DFT results

beta-silicon nitride, C-B pair (C_Si–B_Si), overall spin moment 1 μB when the defect charge is 0, 0 μB when it is -1, metastable arrangement when it is -1 | HISS (remark: the pair isn't bound at some charges; such values missed their lab check) | Eem for electron capture at q = 0 (vertical, if radiative) 3.39 eV | vertical optical ionization energy, electron to the conduction band, initial charge state -1 5.42 eV | Eem^vert (h⁺ capture, initial q = -1) 1.21 eV | vertical photoionization energy for hole emission from charge state 0 3.23 eV
HZO (Pc), substitutional Sc impurity at the Hf site, total magnetic moment 2 μB for q = +1 and 1 μB for q = 0 | HSE06 (remark: the same atoms are lower as another defect; such energies were too low in their lab check) | Eem for electron capture at q = +1 (vertical, if radiative) 3.84 eV
corundum (aluminum oxide), substitutional Re impurity at the Al site, total magnetic moment 0 μB for q = +4 and 1 μB for q = +3 | HISS (remark: an unsure charge correction; such values missed their lab check) | Eem for electron capture at q = +4 (vertical, if radiative) 7.45 eV | vertical photoionization energy for hole emission from charge state +4 2.00 eV
anatase (titanium dioxide), substitutional Ni impurity at the Ti site, total magnetic moment 2 μB for q = +2 and 1 μB for q = +1 | DD-r²SCAN (remark: the same atoms are lower as another defect; such values missed their lab check) | Eem for electron capture at q = +2 (vertical, if radiative) 1.95 eV
4H-silicon carbide (P6_3mc), F-vacancy pair (F_i–V_Si), hexagonal Si site, spin moment 1 μB in charge state 0 and 2 μB in charge state -1 | r2SCAN (remark: the spin is unsure; may be a broken-symmetry spin state; such energies were too low in their lab check) | Eem for electron capture at q = 0 (vertical, if radiative) 0.93 eV | vertical optical ionization energy, electron to the conduction band, initial charge state -1 1.40 eV | Eem^vert (h⁺ capture, initial q = -1) 1.21 eV | vertical photoionization energy for hole emission from charge state 0 1.68 eV
monoclinic hafnia, N-N pair (N_O–N_O), 3-fold Hf-coordinated O site (mean distance 2.08 Å) and 3-fold Hf-coordinated O site (mean distance 2.08 Å), total magnetic moment 1 μB for q = +3 and 2 μB for q = +2, metastable configuration for q = +2 | HSE06 (remark: it has rearranged away from the named sites; the host also self-traps holes; such energies were too low in their lab check) | Eem^vert (h⁺ capture, initial q = +2) 0.85 eV | vertical photoionization energy for hole emission from charge state +3 3.76 eV
silicon-I, Pt-In pair (Pt_Si–In_Si), total magnetic moment 0 μB for q = +1 and 1 μB for q = 0 | HSE06 (remark: such energies were too low in their lab check) | Eem for electron capture at q = +1 (vertical, if radiative) 0.59 eV | vertical optical ionization energy, electron to the conduction band, initial charge state 0 0.88 eV | Eem^vert (h⁺ capture, initial q = 0) 0.26 eV | vertical photoionization energy for hole emission from charge state +1 0.55 eV
wurtzite aluminum nitride, H-Mg pair (H_i–Mg_Al), total magnetic moment 1 μB for q = -1 and 0 μB for q = -2 | HSE06 (remark: one charge is never the lowest (negative U); the pair isn't bound at some charges; such energies were too low in their lab check) | Eem for electron capture at q = -1 (vertical, if radiative) 1.19 eV | vertical optical ionization energy, electron to the conduction band, initial charge state -2 3.93 eV | Eem^vert (h⁺ capture, initial q = -2) 1.66 eV | vertical photoionization energy for hole emission from charge state -1 4.40 eV
hexagonal La2O3 (P-3m1), Sn on La's site, net spin 0 μB at charge -1 and 1 μB at charge -2, in a metastable form at charge -1 | DD-r²SCAN (remark: one charge is never the lowest (negative U); the host also self-traps holes; such values missed their lab check) | Eem^vert (h⁺ capture, initial q = -2) 3.49 eV
alpha-gallium nitride, vacancy-Mg pair (V_Ga–Mg_Ga), total magnetic moment 2 μB for q = -2 and 1 μB for q = -3 | HSE06 (remark: the pair isn't bound at some charges; such energies were too low in their lab check) | Eem for electron capture at q = -2 (vertical, if radiative) 0.38 eV | vertical optical ionization energy, electron to the conduction band, initial charge state -3 1.59 eV | Eem^vert (h⁺ capture, initial q = -3) 1.62 eV | vertical photoionization energy for hole emission from charge state -2 2.83 eV